We ran PBEsol on YWN3 [R3c] (-3% uniaxial strain along [11-20], other dimensions held) and found that its strain energy is 13.76 meV per atom and its uniaxial stress σ (positive in tension) is -12.52 GPa.
When wurtzite gallium mononitride (+1.2% axial strain in the [11-20] direction) is calculated with GFN1-xTB (tight binding), the strain energy is 0.849 meV per atom and the uniaxial stress σ (positive in tension) is 1.739 GPa.
When wurtzite cadmium monoxide ((10-10) in-plane biaxial strain of +4.5%) is calculated with r2SCAN, the strain energy is 14.84 meV per atom and the average of the two in-plane principal stresses (tension taken as positive) is 3.531 GPa.
We ran MS-B86bl on TiSi3C4 [P3m1] (+2.4% uniaxial strain along [0001]) and found that its strain energy is 8.310 meV per atom and its uniaxial stress σ (positive in tension) is 9.999 GPa.
We ran r2SCAN+rVV10 on PbBrI [P2₁/m] ((100) in-plane biaxial strain of -1%) and found that its strain energy is 0.682 meV per atom and its average of the two in-plane principal stresses (tension taken as positive) is -0.278 GPa.
When β-Ge3N4 [P63/m] (-3% biaxial strain in the (10-10) plane) is calculated with PET-OMat-S (machine-learned potential), the strain energy is 24.64 meV per atom and the average of the two in-plane principal stresses (tension taken as positive) is -10.64 GPa.
We ran PBEsol+D3(BJ) on Zn₄AsPN₆ [Cm] ((010) in-plane biaxial strain of +2%) and found that its strain energy is 8.959 meV per atom and its average of the two in-plane principal stresses (tension taken as positive) is 6.636 GPa.
We ran PBEsol on Cu₂ThK₂S₄ [C2/m] ((100) in-plane biaxial strain of +1.5%) and found that its strain energy is 2.576 meV per atom and its average of the two in-plane principal stresses (tension taken as positive) is 1.188 GPa.
We ran PET-OMat-S+D3(BJ) (machine-learned potential) on silicon monophosphide (SiP) [P-3m1] (+1% equibiaxial strain in (0001), other strain components zero) and found that its strain energy is 2.494 meV per atom and its average of the two in-plane principal stresses (tension taken as positive) is 2.047 GPa.
We ran TPSS on B2Al4AsSb5 [P3m1] (+6.75% shear strain between [0001] and [1-100]) and found that its strain energy is 10.73 meV per atom and its shearing stress is 1.990 GPa.
We ran LDA on zirconium disulphide (ZrS₂) [P6₃mc] (-4.5% equibiaxial strain in (0001), other strain components zero) and found that its strain energy is 53.55 meV per atom and its average of the two in-plane principal stresses (tension taken as positive) is -9.887 GPa.
When InN [F-43m] (-3% biaxial strain in the (110) plane) is calculated with vdW-DF3-opt1, the strain energy is 21.23 meV per atom and the average of the two in-plane principal stresses (tension taken as positive) is -7.047 GPa.
When ordered Sc₀.₅In₀.₂₅Ga₀.₂₅N [P3m1] (+0.8% axial strain in the [0001] direction) is calculated with r2SCAN, the strain energy is 0.226 meV per atom and the uniaxial stress σ (positive in tension) is 0.872 GPa.
We ran r2SCAN on α-cristobalite germanium(IV) oxide (+2.25% axial strain in the [100] direction) and found that its strain energy is 1.050 meV per atom and its uniaxial stress σ (positive in tension) is 1.012 GPa.
We ran PET-OMAD-S (machine-learned potential) on Mg2Y3Sc [P4/mmm] (+1.5% uniaxial strain along [100]) and found that its strain energy is 0.273 meV per atom and its uniaxial stress σ (positive in tension) is 0.249 GPa.
When CdAs2 [I4122] (-1.6% uniaxial strain along [001]) is calculated with r2SCAN, the strain energy is 1.371 meV per atom and the uniaxial stress σ (positive in tension) is -1.078 GPa.